formula  space group  case  theory  result
Zr3AgZn2  No. 123  ε_biax = +0.8% in the (001) plane  GGA-PBEsol  DOS within ~0.2 eV of EF 0.662 states/eV per atom; energy relative to the unstrained structure 0.460 meV per atom; mean in-plane stress (negative in compression) 0.510 GPa
MgB2C2  No. 140  -  HSE  theoretical energy gap 1.51 eV